Computed values

HSE06 run on trigonal PdZrMg (P31m, no. 157), neutral Mg vacancy (VMg), 27-atom simulation cell finished: density of states within about 0.4 eV of the Fermi level = 0.593 states/eV per atom
AM05 run on dreyerite (VBiO4) finished: calculated widest gap near the Fermi level = 2.662 eV, calculated gap between filled and empty levels = 2.662 eV